CsErS2 (R-3m)
functional: mBEEF
net magnetic moment μ: 0.75 μB/atom

BaSrFeSbO6 (No. 216)
functional: DFT-LDA
net magnetic moment μ: 0.50 μB/atom

CoMn7B4 (No. 38)
functional: DFT (PBEsol)
remark: doubtful
net magnetic moment μ: 0.22 μB/atom

CsAuMnTe2 (Cmme), spins parallel
functional: DFT (PBEsol)
net magnetic moment μ: 1.00 μB/atom

CrIr3 (No. 194), uniaxial [0001] strain of +2.25%
functional: DFT (PBEsol)
net magnetic moment μ: 0.15 μB/atom

β-oxygen (O)
functional: PBEsol+D3
net magnetic moment μ: 1.00 μB/atom

NiPt3 (No. 123)
functional: rSCAN
remark: not the ground state
net magnetic moment μ: 0.55 μB/atom

Cs5CoSeO2 (No. 123)
functional: DFT (PBEsol)
net magnetic moment μ: 0.22 μB/atom